{"formula": "InMo3Se3", "sg": "P63/m", "case": "(10-10) surface", "xc": "the study of adsorption in HSE06+D4 (starting from r2SCAN's structures)", "remark": "at this coverage", "energy change on hydrogen adsorption using the HSE06 hybrid functional with Grimme's D4 dispersion [eV]": 0.78, "E_ads of OH (HSE06+D4) [eV]": -0.18, "E_ads(H) − E_ads(OH) (HSE06+D4) [eV]": 0.96}
{"formula": "Sr3Nb2O7", "sg": "I4/mmm", "xc": "r2SCAN", "crystal density [g cm⁻³]": 5.55, "decomposition energy (negative if stable) [meV/atom]": 12, "atomization energy per atom [eV per atom]": 6.25, "DOS at the Fermi level [per eV per atom]": 0.21}
{"formula": "AlNb3C2", "sg": "P63/mmc", "xc": "r2SCAN+rVV10", "degree of elongation of the equilibrium particle shape": 1.14, "degree of flatness of the equilibrium particle shape": 1, "percentage of total facet area from the dominant form in the equilibrium morphology [%]": 41, "weighted surface energy of the Wulff shape [J m-2]": 2.63, "formation energy ΔEf for a 5 nm crystallite [eV per atom]": -0.374, "equilibrium crystal shape (ECS) sphericity Ψ": 0.93}
{"formula": "Al8Co2Mn", "sg": "Cmmm", "xc": "r2SCAN", "remark": "with most of the surface rearranged", "degree of elongation of the equilibrium particle shape": 1.01, "degree of flatness of the equilibrium particle shape": 1.045, "percentage of total facet area from the dominant form in the equilibrium morphology [%]": 27, "weighted surface energy of the Wulff shape [J m-2]": 1.36, "formation energy ΔEf for a 5 nm crystallite [eV per atom]": 0.009, "equilibrium crystal shape (ECS) sphericity Ψ": 0.95}
{"formula": "Li2CdSnTe4", "sg": "I-42m", "xc": "the study of doping limits (r2SCAN, against HSE06's band edges)", "n-type Fermi-level pinning position below the conduction band edge [eV]": 0.232, "p-type pinning level E_pin − E_VBM [eV]": 0.61}
{"formula": "(110) Pb2Rb2O3 surface", "sg": "I213", "xc": "r2SCAN", "remark": "may be polar", "surface formation energy [J m-2]": 0.46}
{"formula": "Zr3Mn4Ge4", "sg": "Immm", "case": "(121) surface", "xc": "r2SCAN", "r2SCAN molecular adsorption energy of NH3 [eV]": -1.24}
{"formula": "In5CuLu6O18", "sg": "Cm", "xc": "r2SCANh", "atomic volume [Å3/atom]": 13.1}